First-principles data

r²SCAN+rVV10 run on C10H16BrCuN4S2 (space group C2/c) finished: nearest neighbours (H–C) = 1.08 Å, nearest neighbours (N–C) = 1.35 Å, nearest neighbours (C–S) = 1.71 Å, nearest neighbours (Cu–S) = 2.19 Å, nearest neighbours (Cu–Br) = 2.39 Å
r2SCAN run on SrGa2SiO6 (space group C2/c) finished: nearest neighbours (Si–O) = 1.61 Å, nearest neighbours (Ga–O) = 1.83 Å, nearest neighbours (Sr–O) = 2.46 Å
r²SCAN+U+rVV10 run on monoclinic TiCrBr6 (space group C2/c) finished: net magnetic moment = 0.0 μB per atom
r²SCAN+rVV10 run on orthorhombic BaTeSe2 (space group C222) finished: electrons per atom (filled shells, Ba 5p) = 6.0, band centre from the Fermi level (filled shells, Ba 5p) = -13.16 eV, electrons per atom (filled shells, Te 5s) = 1.9, band centre from the Fermi level (filled shells, Te 5s) = -11.26 eV, electrons per atom (filled shells, Te 5p) = 4.1, band centre from the Fermi level (filled shells, Te 5p) = -2.88 eV
r2SCAN run on triclinic W2AgYO8 (space group P-1) finished: elastic constant (C44) = 27.6 GPa, elastic constant (C55) = 61.7 GPa, elastic constant (C66) = 53.2 GPa, elastic constant (C14) = 2.4 GPa, elastic constant (C15) = -9.4 GPa, elastic constant (C16) = -33.7 GPa
r2SCAN run on orthorhombic Rh3TaSc2 (space group Cmmm) finished: unscreened plasma energy of free electrons = 5.10 eV, least unscreened plasma energy over polarisations = 4.28 eV, lowest plasmon = 11.66 eV, plasmonic quality −ε1/ε2 at 633 nm = 0.16, sunlight absorbed by an opaque piece = 43 %, daylight through a 10 nm film = 39 %
r²SCAN+U shifted to the HSE06 gap run on trigonal Mo3YLiO8 (space group P3m1) finished: refractive index at 589 nm (across c) = 2.48, refractive index at 589 nm (along c) = 2.25
r2SCAN run on orthorhombic NiMnNb (space group Imma) finished: quadrupole coupling size (Mn) = 7.42 MHz, highest NQR line (Mn) = 2.08 MHz, field gradient Vzz (Ni) = 1.56 ×10²¹ V/m², field gradient's asymmetry (Ni) = 0.78, quadrupole coupling size (Ni) = 6.12 MHz, highest NQR line (Ni) = 3.36 MHz
r2SCAN run on cubic Np2La2O7 (space group Fd-3m) finished: electron density of states mass = 2.5 m_e, effective density of conduction states at 300 K = 1e+20 per cm³, distance to the next conduction band of its spin = 0.00 eV, distance to the conduction bottom of the other spin = 0.40 eV, hole mass = 23 m_e, hole density of states mass = 14 m_e
HSE06 run on orthorhombic SnIn2O5 (space group Pnma) finished: calculated band gap = 2.5 eV
HSE06 run on hexagonal RhSb (space group P63/mmc) finished: calculated band gap with spin-orbit coupling = 0.00 eV
r2SCAN run on orthorhombic Sn8In3Ba3 (space group Immm) finished: formation energy = -0.4 eV per atom
r2SCAN run on tetragonal IrRh9V2 (space group P4/mmm) finished: reflectance (450 nm) = 76 %, reflectance (550 nm) = 77 %, reflectance (633 nm) = 75 %, reflectance (650 nm) = 75 %
r2SCAN run on hexagonal Ga3Ge (space group P63/mmc) finished: absorption of a small sphere in water (400 to 700 nm) = 1.8 μm²/μm³, absorption of a small sphere in water (700 to 1350 nm) = 0.51 μm²/μm³
r2SCAN run on CsRbC2 (space group Pnma) finished: bulk over shear modulus = 2.67, longitudinal sound speed = 2.79 km/s, transverse sound speed = 1.40 km/s, mean sound speed = 1.57 km/s, Debye temperature = 151 K, minimum lattice thermal conductivity = 0.33 W/(m K)
r²SCAN+rVV10 run on hexagonal MoW3Te8 (space group P-6m2) finished: calculated least direct gap slope with log volume = -0.88 eV, hydrostatic bulk modulus = 33.9 GPa